* hexagonal AuZn intermetallic (P63/mmc), (11-20) facet, film thickness 8.1 Å: PBEsol+D3(BJ) electronic DOS in a window of about ±0.2 eV centered on the Fermi energy 0.264 states/eV per atom
* AlB2 (aluminum boride), thin (11-20)-oriented layer, thickness of about 8 Å, with substitution of the outermost Al by Mg: LDA electronic DOS in a window of about ±0.2 eV centered on the Fermi energy 0.207 states/eV per atom
* rhombohedral perovskite LaCuO3: LDA electronic DOS in a window of about ±0.2 eV centered on the Fermi energy 0.267 states/eV per atom
* orthorhombic MnFeSeTe (Pmm2), 2D sheet, N = 2 layers: PBE+D3(BJ) electronic DOS in a window of about ±0.2 eV centered on the Fermi energy 0.524 states/eV per atom, spin polarization near the Fermi level 32.49 %, largest single-site spin moment (m_max) 2.198 μ_B
* orthorhombic WAl2 intermetallic (Cmmm), (100) facet, film thickness 7.3 Å: LDA electronic DOS in a window of about ±0.2 eV centered on the Fermi energy 0.773 states/eV per atom
* monoclinic TiSnSSe3 (Pm): PBE electronic DOS in a window of about ±0.2 eV centered on the Fermi energy 0.264 states/eV per atom
* TiRuO4 (I41md), (110) surface, 6.9 Å film: r2SCAN electronic DOS in a window of about ±0.2 eV centered on the Fermi energy 0.741 states/eV per atom
* WMo4 (Fmmm), (010) surface, 6.7 Å film: PBE electronic DOS in a window of about ±0.2 eV centered on the Fermi energy 0.887 states/eV per atom
* tetragonal TaNbN (tantalum niobium nitride) (P4/nmm), (100) facet, film thickness 4.7 Å: PBE electronic DOS in a window of about ±0.2 eV centered on the Fermi energy 0.778 states/eV per atom
* orthorhombic TiNbO4 (titanium niobium oxide) (Cmmm), (100) facet, film thickness 13.4 Å: r2SCAN electronic DOS in a window of about ±0.2 eV centered on the Fermi energy 0.455 states/eV per atom
* orthorhombic ZrSi2 (zirconium silicide) (Fddd), (110) facet, film thickness 6.6 Å: PBEsol electronic DOS in a window of about ±0.2 eV centered on the Fermi energy 0.584 states/eV per atom
* tetragonal Li2GaPTe (P4/mmm), (110) facet, film thickness 5.1 Å: PBE electronic DOS in a window of about ±0.2 eV centered on the Fermi energy 0.529 states/eV per atom